DFT results

Within HSE06, a Ga–vacancy defect pair (Ga_Al–V_O) in theta-Al2O3 (C2/m) (global-minimum configuration found for each charge state) (remark: the supercell may bias an open shell's anisotropy; its two charges lie on unlike sites or axes; not checked against measurements) is found to have a thermodynamic transition level ε(-1/-2) relative to the valence band maximum at a hydrostatic volumetric strain of -1.5% of 6.541 eV, a thermodynamic transition level ε(-1/-2) relative to the valence band maximum at a hydrostatic volumetric strain of +1.5% of 6.284 eV, a thermodynamic transition level ε(-1/-2) relative to the valence band maximum under -2% biaxial strain in the (001) plane of 6.636 eV, an ε(-1/-2) − E_VBM under [100] uniaxial stress at -1% strain of 6.419 eV and an ε(-1/-2) − E_VBM under [100] uniaxial stress at +1% strain of 6.402 eV.